Simulation summary

According to HSE, a defect pair of a S-for-O substitution and a W-for-Hf substitution in monoclinic HfO<sub>2</sub> (P2<sub>1</sub>/c, monoclinic) (charge 0, spin 1, on the O site with 3 Hf at a mean 2.08 Å, about C1 symmetry, nucleus: Hf with 6 O at 2.03 to 2.34 Å and 1 S at 2.39 Å, 4.4 Å from the atom with the most spin) (remark: hardly checked against measurements for such a metal; the isotropic part lacks core polarization) has a ¹⁷⁷Hf isotropic hyperfine parameter a<sub>iso</sub> of 11.2 MHz and a ¹⁷⁷Hf anisotropic hyperfine parameter b (A∥ = a + 2b) of 0.79 MHz.